Q: What does r2SCAN molecular dynamics give for one impact of a neutral 5 eV Cl atom on dimerized Si(100) (2×1) with a single F chemisorbed on every dimer atom (incident along the normal, on a line that passes 1.31 Å from Si 2.5 Å below the top and 0.63 Å from Si 3.9 Å below the top, slab at 0 K, depths below the host's highest atom, negative above it) (remark: one trajectory, not a mean)?
A: The projectile depth at 292.5 fs is -1.52 Å.

Q: What does r2SCAN molecular dynamics give for one impact of a neutral 14.3 eV Xe atom on clean Pt(111) surface (angle to normal: 45°, impact parameters: 0.44 Å and 1.89 Å (two top-layer Pt atoms), slab temperature: 0 K, depth origin: topmost host atom, positive downward) (remark: one trajectory, not a mean)?
A: The projectile depth at 91.1 fs is -1.60 Å, the projectile depth at 95.2 fs is -1.58 Å, the projectile depth at 142.1 fs is -2.35 Å, the projectile depth at 165.1 fs is -2.84 Å, the projectile depth at 188 fs is -3.33 Å and the projectile depth at 233.9 fs is -4.31 Å.

Task: estimate the r2SCAN molecular dynamics result for one impact of a neutral 5 eV H atom on clean W(110) surface (impact along the surface normal, target point offset 0.1 Å from the highest W, initial lateral distances 0.10 Å to top W and 1.48 Å to subsurface W (2.1 Å deep), substrate temperature 0 K, depths referenced to the highest host atom, positive inward) (remark: one trajectory, not a mean; leaves out the loss to the electrons, which may be larger).
Answer: projectile depth at 0.3 fs -2.86 Å, projectile depth at 2.2 fs -2.22 Å, projectile depth at 3.9 fs -1.59 Å, projectile depth at 5.9 fs -1.09 Å, projectile depth at 6.8 fs -1.22 Å and projectile depth at 8.7 fs -1.86 Å